Computed values

We ran r2SCAN with HSE06 band edges + a polaron self-interaction correction on a substitutional Ca impurity at the Zr site in HZO (HfZrO₄) (space group P1̄) (alloy with ordered site occupancies, growth conditions best suited to forming the defect, μ_Ca − μ_Ca(elemental) = -5.74 eV, μ_Zr − μ_Zr(elemental) = -9.04 eV) (remark: not checked against measurements) and found that its formation energy at the VBM for charge state -1 is 4.50 eV.
When interstitial Co in orthorhombic silicon carbodiimide nitride (Si₂CN₄) (space group Aea2) (optimal growth conditions for doping, Co at 0 eV on a chemical-potential scale where the pure element is 0) is calculated with r2SCAN with HSE06 band edges (remark: a lower state may be missing; an unsure finite-size correction; not checked against measurements), the formation energy at the VBM for charge state +2 is -2.00 eV and the formation energy at the VBM for charge state -3 is 15.81 eV.
We ran r2SCAN+rVV10 with HSE06 band edges + a hydrogenic model with r2SCAN's band mass on a substitutional N impurity at the Te site in rhombohedral Bi₃SbTe₆ (space group R3̄m) (ordered alloy, 6c Wyckoff site, 3-fold Bi coordination, average bond length 3.07 Å, defect-favouring growth limit, μ_N = -1.03 eV and μ_Te = -0.22 eV referenced to the pure elements) (remark: a lower state may be missing; not checked against measurements) and found that its formation energy at the VBM for charge state 0 is 3.69 eV.
We ran r2SCAN with HSE06 band edges on a substitutional W impurity at the Si site in zircon (ZrSiO₄) (under the most favourable growth conditions for the dopant, Δμ_W = -0.04 eV and Δμ_Si = -3.04 eV relative to the elemental phases) (remark: an unsure finite-size correction; not checked against measurements) and found that its formation energy at the VBM for charge state -4 is 25.95 eV.
We ran HSE06 on interstitial Mn in aluminum antimonide (AlSb) (chemical potentials referenced to the elemental phases) (remark: a lower state may be missing; the guest may have taken a host atom's site; a hybrid suits this metal reservoir poorly; not checked against measurements) and found that its formation energy at the VBM for charge state -1 is 2.96 eV.
We ran r2SCAN+rVV10 with HSE06 band edges on a substitutional Se impurity at the Sb site in tetragonal AlGaSb₂ (space group P4̄m2) (alloy with ordered site occupancies, growth conditions best suited to forming the defect, μ_Se − μ_Se(elemental) = -1.61 eV, μ_Sb − μ_Sb(elemental) = -0.41 eV) (remark: not checked against measurements) and found that its formation energy at the VBM for charge state +1 is 0.19 eV, its formation energy at the VBM for charge state -1 is 2.69 eV and its E_form (EF at midgap) is 0.73 eV.
We ran r2SCAN with HSE06 band edges + a hydrogenic model with r2SCAN's band mass on interstitial K in cubic perovskite strontium titanate (optimal growth conditions for doping, K at 0 eV on a chemical-potential scale where the pure element is 0) (remark: a lower state may be missing; not checked against measurements) and found that its formation energy at the VBM for charge state 0 is 6.00 eV.
We ran r2SCAN with HSE06 band edges on interstitial Pt in monoclinic Al₇InN₈ (space group Cm) (chemically ordered alloy, μ_Pt − μ_Pt(element) = -1.88 eV) (remark: a lower state may be missing; an unsure finite-size correction; not checked against measurements) and found that its formation energy at the VBM for charge state +4 is 3.81 eV, its formation energy at the VBM for charge state +3 is 4.44 eV and its formation energy at the VBM for charge state +2 is 4.99 eV.